Computed values

- yttrium niobium oxide (YNbO<sub>4</sub>) in No. 119, -1.2% (100) biaxial strain: GGA-PBEsol total energy per atom referenced to zero strain 4.433 meV atom⁻¹, mean in-plane stress σ<sub>∥</sub> (positive = tensile) -3.912 GPa
- hexagonal diamond Si in No. 194, -1% [1-100] uniaxial strain: PET-OMat-S (machine-learned potential) total energy per atom referenced to zero strain 1.021 meV atom⁻¹, stress along the uniaxial loading direction (positive for tension) -1.618 GPa
- ordered WVS2.5Te1.5 in Cm, #8, ε_biax = -1.2% in the (100) plane: r2SCAN+D3(BJ) total energy per atom referenced to zero strain 4.193 meV atom⁻¹, mean in-plane stress σ<sub>∥</sub> (positive = tensile) -2.595 GPa
- hafnium vanadium nitride (Hf<sub>2</sub>VN<sub>3</sub>) in No. 10, +2.4% biaxial (001) strain at constant perpendicular cell length: MACE-MPA-0 (machine-learned potential) total energy per atom referenced to zero strain 20.18 meV atom⁻¹, mean in-plane stress σ<sub>∥</sub> (positive = tensile) 11.57 GPa
- In2Ag4Cl5Br in P3m1, -1% biaxial strain in the (10-10) plane: SevenNet-0 (machine-learned potential) total energy per atom referenced to zero strain 0.370 meV atom⁻¹, mean in-plane stress σ<sub>∥</sub> (positive = tensile) -0.183 GPa
- ordered Mg<sub>0.5</sub>Cd<sub>0.25</sub>Zn<sub>0.25</sub>O in No. 123, -1.5% (100) biaxial strain: PW91 total energy per atom referenced to zero strain 3.942 meV atom⁻¹, mean in-plane stress σ<sub>∥</sub> (positive = tensile) -4.031 GPa
- rock-salt GaN in Fm-3m, +1.6% uniaxial strain along [111], other dimensions held: GGA-PBE total energy per atom referenced to zero strain 3.691 meV atom⁻¹, stress along the uniaxial loading direction (positive for tension) 7.511 GPa
- tantalum niobium nitride (Ta<sub>5</sub>NbN<sub>6</sub>) in No. 8, +2% [100] uniaxial strain: r²SCAN total energy per atom referenced to zero strain 6.272 meV atom⁻¹, stress along the uniaxial loading direction (positive for tension) 8.780 GPa
- wolframite-type WMgO<sub>4</sub>, +1.6% (100) biaxial strain: AM05 total energy per atom referenced to zero strain 4.186 meV atom⁻¹, mean in-plane stress σ<sub>∥</sub> (positive = tensile) 3.677 GPa
- ordered Sn<sub>0.25</sub>Si<sub>0.75</sub> in No. 160, +0.75% (0001) biaxial strain: PET-OMAD-S (machine-learned potential) total energy per atom referenced to zero strain 1.213 meV atom⁻¹, mean in-plane stress σ<sub>∥</sub> (positive = tensile) 1.081 GPa
- tetragonal TiPbO<sub>3</sub> in No. 99, +1.5% [110] uniaxial strain: LDA total energy per atom referenced to zero strain 1.926 meV atom⁻¹, stress along the uniaxial loading direction (positive for tension) 3.448 GPa
- hafnium niobium nitride (HfNbN<sub>2</sub>) in No. 12, +2.4% [100] uniaxial strain: PET-OMat-S (machine-learned potential) total energy per atom referenced to zero strain 7.126 meV atom⁻¹, stress along the uniaxial loading direction (positive for tension) 8.229 GPa
- Na3Sb in Pmm2, +0.8% uniaxial strain along [010]: r²SCAN total energy per atom referenced to zero strain 0.226 meV atom⁻¹, stress along the uniaxial loading direction (positive for tension) 0.407 GPa
- ordered Hf<sub>0.2</sub>Zr<sub>0.8</sub>O<sub>2</sub> in No. 87, +1.5% (001) biaxial strain: PET-OMat-S+D3(BJ) (machine-learned potential) total energy per atom referenced to zero strain 8.879 meV atom⁻¹, mean in-plane stress σ<sub>∥</sub> (positive = tensile) 8.506 GPa
- h-BN in P63/mmc, -4.5% biaxial strain in the (0001) plane: PBE+rVV10L total energy per atom referenced to zero strain 138.5 meV atom⁻¹, mean in-plane stress σ<sub>∥</sub> (positive = tensile) -58.50 GPa
- GeSi<sub>11</sub> in No. 5, under +0.75% shear between [100] and [010]: PET-OMAD-S (machine-learned potential) total energy per atom referenced to zero strain 0.241 meV atom⁻¹, τ<sub>shear</sub> 0.486 GPa
- Cd2STe in P3m1, +1.5% biaxial strain in the (0001) plane, other dimensions held: Stillinger-Weber (force field) total energy per atom referenced to zero strain 4.588 meV atom⁻¹, mean in-plane stress σ<sub>∥</sub> (positive = tensile) 1.659 GPa
- MnP-type PtGe in Pnma, -3.6% biaxial strain in the (001) plane, other dimensions held: MACE-MPA-0 (machine-learned potential) total energy per atom referenced to zero strain 52.50 meV atom⁻¹, mean in-plane stress σ<sub>∥</sub> (positive = tensile) -15.77 GPa
- ordered MoS<sub>0.5</sub>Se<sub>1.5</sub>, two-dimensional structure, uniaxial ΔL/L<sub>0</sub> = -1% along the in-plane direction orthogonal to a shortest lattice vector: GGA-PBE total energy per atom referenced to zero strain 1.063 meV atom⁻¹, σ<sub>2D</sub> (uniaxial, tensile positive) -1.091 N/m
- PbGeO<sub>3</sub> in No. 221, +2% [001] uniaxial strain: SevenNet-0+D3(BJ) (machine-learned potential) total energy per atom referenced to zero strain 2.237 meV atom⁻¹, stress along the uniaxial loading direction (positive for tension) 3.060 GPa
- ordered GaSe<sub>0.5</sub>S<sub>0.5</sub> in No. 156, uniaxially strained by +2% along [11-20], zero transverse strain: PET-OMat-S+D3(BJ) (machine-learned potential) total energy per atom referenced to zero strain 2.804 meV atom⁻¹, stress along the uniaxial loading direction (positive for tension) 1.914 GPa
- YGe<sub>2</sub>NbO<sub>8</sub> in No. 82, -1% [100] uniaxial strain: SevenNet-l3i5 (machine-learned potential) total energy per atom referenced to zero strain 0.773 meV atom⁻¹, stress along the uniaxial loading direction (positive for tension) -2.233 GPa
- TiO<sub>2</sub>(B) in No. 12, -2% (001) biaxial strain: SevenNet-0 (machine-learned potential) total energy per atom referenced to zero strain 9.453 meV atom⁻¹, mean in-plane stress σ<sub>∥</sub> (positive = tensile) -6.237 GPa
- Ir-Co compound Ir<sub>3</sub>Co<sub>5</sub> in No. 42, -3.6% biaxial (100) strain at constant perpendicular cell length: GGA-PBEsol (remark: doubtful) total energy per atom referenced to zero strain 70.61 meV atom⁻¹
- HfSSe in No. 12, under +3.6% shear between [010] and [100]: PET-OMat-S+D3(BJ) (machine-learned potential) total energy per atom referenced to zero strain 1.740 meV atom⁻¹, τ<sub>shear</sub> 0.665 GPa
- ordered Ge<sub>0.25</sub>Si<sub>0.75</sub> in No. 156, +2% (10-10) biaxial strain: PET-OMat-S (machine-learned potential) total energy per atom referenced to zero strain 9.073 meV atom⁻¹, mean in-plane stress σ<sub>∥</sub> (positive = tensile) 3.399 GPa
- Mo-Ru compound MoRu in No. 187, +1.6% (0001) biaxial strain: PET-MAD-S 1.6 (machine-learned potential) total energy per atom referenced to zero strain 6.649 meV atom⁻¹, mean in-plane stress σ<sub>∥</sub> (positive = tensile) 4.850 GPa
- C in No. 69, uniaxially strained by +2% along [100], zero transverse strain: optB88-vdW total energy per atom referenced to zero strain 11.15 meV atom⁻¹, stress along the uniaxial loading direction (positive for tension) 19.92 GPa
- hcp Rh in No. 194, +2.4% [11-20] uniaxial strain: GFN1-xTB (tight binding) total energy per atom referenced to zero strain 3.817 meV atom⁻¹, stress along the uniaxial loading direction (positive for tension) 3.077 GPa
- Ta-V-Co compound TaVCo<sub>4</sub> in No. 216, -2.4% [001] uniaxial strain: CHGNet 0.3.0 (machine-learned potential) total energy per atom referenced to zero strain 2.151 meV atom⁻¹, stress along the uniaxial loading direction (positive for tension) -2.348 GPa
- As<sub>2</sub>S<sub>3</sub>, two-dimensional structure, uniaxial ΔL/L<sub>0</sub> = +1% along the in-plane direction orthogonal to a shortest lattice vector: PBEsol+D3 total energy per atom referenced to zero strain 0.440 meV atom⁻¹, σ<sub>2D</sub> (uniaxial, tensile positive) 0.355 N/m
- ordered In<sub>0.75</sub>Ga<sub>0.25</sub>P<sub>0.25</sub>As<sub>0.75</sub> in No. 6, -2.4% (100) biaxial strain: PET-MAD-S 1.6+D3(BJ) (machine-learned potential) total energy per atom referenced to zero strain 7.833 meV atom⁻¹, mean in-plane stress σ<sub>∥</sub> (positive = tensile) -2.082 GPa